Calculated properties

formula  symmetry  case  functional  result
orthorhombic Ba-Au-Al compound Ba4Au3Al  Pmm2  neutral Ba vacancy (VBa) (site 3 of 4), 32-atom supercell  GGA-PBEsol  density of electronic states g(E) within roughly 0.4 eV on either side of the Fermi level 0.748 states/eV per atom
Mg4Pd5Cu  P4/mmm  Pt substituting for Pd (next to 4 Cu, 4 Mg and 6 Pd), 1 in 20  GGA-PBEsol  substitutional energy -0.1 eV
(100)-oriented tetragonal Pt-Cu-Al compound Pt2CuAl surface  I4/mmm  8.0 Å thick film  SOGGA  surface energy 2.3 J m-2
orthorhombic Sr2CaP4 (strontium calcium phosphide)  Fdd2  (010)-oriented surface, 4.3 Å thick film  HSE  conduction band minimum below the vacuum level 1.4 eV